WS3 (P-421m), at 1.5 GPa | rev-vdW-DF2 | CBM effective mass: 1.20 m0
ordered Cd$_{0.2}$Zn$_{0.8}$Se (R3m, rhombohedral), -1.5% biaxial strain in the (0001) plane | WC | CBM effective mass: 0.09 m0
ZrS2 (P21/c), +1.5% uniaxial strain along [001], other dimensions held | GFN1-xTB (tight binding) (remark: doubtful) | CBM effective mass: 3.48 m0
Na2CO3 (C2/m), +1.5% biaxial strain in the (001) plane | r²SCAN | CBM effective mass: 0.61 m0
Al4AsSb3 (Cm), +1.5% biaxial strain in the (010) plane | RPBE | CBM effective mass: 0.11 m0
Al$_{3}$PAs$_{2}$ (Imm2, orthorhombic) | PBEsol (remark: doubtful) | CBM effective mass: 0.31 m0
Cu$_{2}$ScGaO$_{4}$ (P$\bar{3}$m1, trigonal) | PBEsol | CBM effective mass: 0.47 m0
In5ScN6 (P31m) | LDA | CBM effective mass: 0.12 m0
ZrSiC$_{2}$ (P3m1, trigonal), -0.8% biaxial strain in the (0001) plane | r2SCAN+D3(BJ)-ATM | CBM effective mass: 0.73 m0
spinel tin(IV) nitride | PBE (remark: doubtful: the gap is so narrow that the bands may be inverted) | CBM effective mass: 0.07 m0
LiNbO2 (P63/mmc), -1.2% uniaxial strain along [0001] | PBEsol | CBM effective mass: 1.59 m0
lead monoxide (PbO), two-dimensional crystal, on the lattice of SnO | r²SCAN | CBM effective mass: 0.42 m0
CdZnS2 (Cm), +5.4% shear strain between [100] and [010] | PBEsol | CBM effective mass: 0.14 m0
Sr2HfTiO6 (Pmm2) | r²SCAN | CBM effective mass: 1.34 m0
MgCdH$_{3}$F (Amm2, orthorhombic) | PBE | CBM effective mass: 0.41 m0
Janus SnSSe (P3m1, trigonal) | LDA | CBM effective mass: 0.28 m0